Q: What does PET-OMAD-S (machine-learned potential) give for hexagonal WPdGe [P-62m, No. 189]?
A: The heat of formation is 0.0 eV per atom.

Task: estimate the GFN1-xTB (tight binding) result for monoclinic InGaN2 [Cm, No. 8] (uniaxial strain ε = +1% along [001]).
Answer: energy relative to the unstrained structure 0.409 meV per atom and stress along the uniaxial loading direction (positive for tension) 0.892 GPa

Q: What does r²SCAN give for tetragonal PtNi4Al5 [P4/mmm, No. 123]?
A: The heat of formation is -0.8 eV per atom.

Task: estimate the GGA-PBE result for a sheet of PbPtSe4.
Answer: E_vac − E_CBM 5.3 eV

Task: estimate the GGA-PBEsol result for Ca2ZrTiO6 [Amm2] (on the lattice of Pb2ZrTiO6).
Answer: lowest optical phonon frequency at Γ (imaginary shown as negative) -64.37 cm^-1 and orientationally averaged electronic relative permittivity ε_r,∞ 4.680

Q: What does MACE-MPA-0 (machine-learned potential) give for orthorhombic HfZr2TaO8 [C222, No. 21]?
A: The bulk modulus K is 151 GPa.

Q: What does PET-OMat-S (machine-learned potential) give for trigonal PbSi5C6 [P3m1, No. 156] (-1.2% (0001) biaxial strain)?
A: The energy relative to the unstrained structure is 4.614 meV per atom and the mean in-plane stress σ_∥ (positive = tensile) is -5.455 GPa.

Task: estimate the PET-OMAD-S (machine-learned potential) result for TaV2CN2 [Amm2] (-1.6% biaxial strain in the (001) plane).
Answer: energy relative to the unstrained structure 10.32 meV per atom and mean in-plane stress σ_∥ (positive = tensile) -11.89 GPa

Q: What does GGA-PBE give for cubic cobalt(II) chromite [F-43m, No. 216] (-1.5% (111) biaxial strain)?
A: The max. atomic spin moment m_s is 2.820 μB, the energy relative to the unstrained structure is 5.027 meV per atom and the mean in-plane stress σ_∥ (positive = tensile) is -4.885 GPa.

Task: estimate the HSE result for a free-standing 2D crystal of InSbSeTe2 (in the BiSbSeTe2 lattice).
Answer: calculated energy gap 0.7 eV

Task: estimate the GGA-PBE result for monoclinic CdZn2O3 [Cm, No. 8] (uniaxial ε_[100] = +2.25%, ε_⊥ = 0).
Answer: energy relative to the unstrained structure 2.714 meV per atom and stress along the uniaxial loading direction (positive for tension) 3.523 GPa

Q: What does GGA-PBE give for Ba3SrO4 [Pm-3m] (+1.5% uniaxial strain along [001])?
A: The orientationally averaged effective hole mass (harmonic average) is 0.971 m0, the energy relative to the unstrained structure is 1.276 meV per atom and the stress along the uniaxial loading direction (positive for tension) is 1.349 GPa.